Simulation summary

Compound; Space group; System; Method; Remark; Result
monoclinic HfO2; P21/c; In on Hf's site next to Nb on Hf's site, charge +1, spin 1/2, about C1 symmetry, nucleus: O with 2 Hf at 2.03 to 2.09 Å and 1 In at 2.09 Å, 2.81 Å from the atom with the most spin; hybrid DFT (HSE06); -; "¹⁷O isotropic hyperfine coupling constant -3.31 MHz; ¹⁷O anisotropic hfi parameter (A∥ − a)/2 -3.87 MHz; ¹⁷O nuclear quadrupole coupling e²Qq/h -1.99 MHz; η_Q 0.48; Voronoi spin population of the atom 0.019 electrons; spin-up minus spin-down s occupation in the atom's PAW sphere 0.001 electrons"
α-aluminum oxide; R3̄c; Ge_Al-Zr_Al pair, charge +1, spin 1/2, about C3 symmetry, nucleus: O with 4 Al at 1.86 to 1.98 Å, 4.89 Å from the atom with the most spin, mean of 3 alike; DD-PBE0 on HSE06 geometries; this charge is never the stable one; "¹⁷O isotropic hyperfine coupling constant -3.31 MHz; ¹⁷O anisotropic hfi parameter (A∥ − a)/2 -0.83 MHz; ¹⁷O nuclear quadrupole coupling e²Qq/h 2.91 MHz; Voronoi spin population of the atom 0.004 electrons"
monoclinic ZrO2; P21/c; La on Zr's site next to N on O's site, charge +3, spin 1/2, on the O site with 3 Zr at a mean 2.09 Å, about C1 symmetry, nucleus: O with 1 N at 1.36 Å and 3 Zr at 2.30 to 2.36 Å, 1.36 Å from the atom with the most spin; hybrid DFT (HSE06); -; "¹⁷O isotropic hyperfine coupling constant -14.7 MHz; ¹⁷O anisotropic hfi parameter (A∥ − a)/2 -23.7 MHz; ¹⁷O nuclear quadrupole coupling e²Qq/h -12.2 MHz; η_Q 0.44; Voronoi spin population of the atom 0.123 electrons; spin-up minus spin-down s occupation in the atom's PAW sphere 0.002 electrons"
ordered Hf₀.₅Zr₀.₅O₂; Pc; Si_Hf-Si_Hf pair, polar orthorhombic phase, Hf and Zr in alternate (001) planes, charge -1, spin 1/2, about C1 symmetry, nucleus: O with 1 Si at 1.67 Å and 2 Zr at 2.19 to 2.38 Å, 2.38 Å from the atom with the most spin; r2SCAN on HSE06 geometries; "this charge is never the stable one; in a test radical the isotropic part was over 25% off the all-electron value"; "¹⁷O isotropic hyperfine coupling constant -5.64 MHz; ¹⁷O anisotropic hfi parameter (A∥ − a)/2 -3.29 MHz"
HfSiO4; I41/amd; Fe on Hf's site, charge 0, spin 3, about C1 symmetry, nucleus: O with 1 Si at 1.62 Å, 1 Hf at 2.10 Å and 1 Fe at 2.12 Å, 2.12 Å from the atom with the most spin, mean of 2 alike; hybrid DFT (HSE06); the ground state is unsure; "¹⁷O isotropic hyperfine coupling constant -8.16 MHz; ¹⁷O anisotropic hfi parameter (A∥ − a)/2 -2.99 MHz; ¹⁷O nuclear quadrupole coupling e²Qq/h 2.94 MHz; η_Q 0.73; Voronoi spin population of the atom 0.098 electrons; spin-up minus spin-down s occupation in the atom's PAW sphere 0.006 electrons"
hexagonal lanthana; -; Al_La-Sr_La pair, charge 0, spin 1/2, about C1 symmetry, nucleus: O with 1 Al at 1.79 Å and 3 La at 2.49 to 3.24 Å, 2.74 Å from the atom with the most spin; r2SCAN on HSE06 geometries; "a lower, rearranged state exists; in a test radical the isotropic part was over 25% off the all-electron value"; "¹⁷O isotropic hyperfine coupling constant -25.5 MHz; ¹⁷O anisotropic hfi parameter (A∥ − a)/2 -23.8 MHz"
β-Ga2O3; C2/m; Fe on Ga's site next to Mg on Ga's site, charge +1, spin 3/2, on the Ga site with 6 O at a mean 2.00 Å and the Ga site with 6 O at a mean 2.00 Å, about C1 symmetry, nucleus: O with 1 Fe at 1.83 Å and 2 Ga at 1.91 to 2.05 Å, 1.83 Å from the atom with the most spin; r2SCAN on HSE06 geometries; "the ground state is unsure; in a test radical the isotropic part was over 25% off the all-electron value"; "¹⁷O isotropic hyperfine coupling constant -8.32 MHz; ¹⁷O anisotropic hfi parameter (A∥ − a)/2 5.68 MHz"
magnesia (MgO); Fm3̄m; B_Mg-V_O pair, charge 0, spin 1/2, about Cs symmetry, nucleus: O with 5 Mg at 1.98 to 2.06 Å, 2.75 Å from the atom with the most spin; r2SCAN on HSE06 geometries; in a test radical the isotropic part was over 25% off the all-electron value; "¹⁷O isotropic hyperfine coupling constant -17.0 MHz; ¹⁷O anisotropic hfi parameter (A∥ − a)/2 -2.56 MHz"
low quartz (silicon dioxide); -; Ga_Si-Liᵢ pair, charge -1, spin 1/2, about C1 symmetry, nucleus: O with 1 Si at 1.57 Å and 1 Ga at 1.85 Å, 1.85 Å from the atom with the most spin; r2SCAN on HSE06 geometries; "this charge is never the stable one; in a test radical the isotropic part was over 25% off the all-electron value"; "¹⁷O isotropic hyperfine coupling constant -59.4 MHz; ¹⁷O anisotropic hfi parameter (A∥ − a)/2 -5.96 MHz"
rutile titania; P4₂/mnm; Os_Ti center, charge +3, spin 1/2, about D2h symmetry, nucleus: O with 3 Ti at 1.91 to 1.97 Å, 5.45 Å from the atom with the most spin, mean of 4 alike; r2SCAN on HSE06 geometries; in a test radical the isotropic part was over 25% off the all-electron value; "¹⁷O isotropic hyperfine coupling constant -2.19 MHz; ¹⁷O anisotropic hfi parameter (A∥ − a)/2 -0.13 MHz"
Si2N2O; Cmc21; Sc on Si's site, charge 0, spin 1/2, about C1 symmetry, nucleus: O with 2 Si at 1.61 to 1.64 Å, 2.64 Å from the atom with the most spin; hybrid DFT (HSE06); -; "¹⁷O isotropic hyperfine coupling constant -13.2 MHz; ¹⁷O anisotropic hfi parameter (A∥ − a)/2 -4.67 MHz; ¹⁷O nuclear quadrupole coupling e²Qq/h -5.22 MHz; η_Q 0.22; Voronoi spin population of the atom 0.025 electrons; spin-up minus spin-down s occupation in the atom's PAW sphere 0.002 electrons"
tetragonal rutile stannic oxide; -; Os_Sn center, charge +3, spin 1/2, about D2h symmetry, nucleus: O with 3 Sn at 2.05 to 2.08 Å, 3.61 Å from the atom with the most spin, mean of 4 alike; PBEsol on HSE06 geometries; -; "¹⁷O isotropic hyperfine coupling constant -0.84 MHz; ¹⁷O anisotropic hfi parameter (A∥ − a)/2 -1.18 MHz; ¹⁷O nuclear quadrupole coupling e²Qq/h 6.54 MHz; Voronoi spin population of the atom 0.006 electrons"
cubic Y2O3; Ia-3; Al on Y's site, charge -1, spin 1/2, on the Y site with 6 O at a mean 2.28 Å, about C1 symmetry, nucleus: O with 4 Y at 2.21 to 2.37 Å, 2.37 Å from the atom with the most spin; r2SCAN on HSE06 geometries; in a test radical the isotropic part was over 25% off the all-electron value; "¹⁷O isotropic hyperfine coupling constant -17.6 MHz; ¹⁷O anisotropic hfi parameter (A∥ − a)/2 -3.09 MHz"
zircon-type ZrSiO₄; -; V_O center, charge +1, spin 1/2, about Cs symmetry, nucleus: O with 1 Si at 1.61 Å and 2 Zr at 2.15 to 2.30 Å, 1.61 Å from the atom with the most spin, mean of 2 alike; PBEsol on HSE06 geometries; this charge is never the stable one; "¹⁷O isotropic hyperfine coupling constant -25.3 MHz; ¹⁷O anisotropic hfi parameter (A∥ − a)/2 -8.68 MHz; ¹⁷O nuclear quadrupole coupling e²Qq/h -2.86 MHz; Voronoi spin population of the atom 0.054 electrons"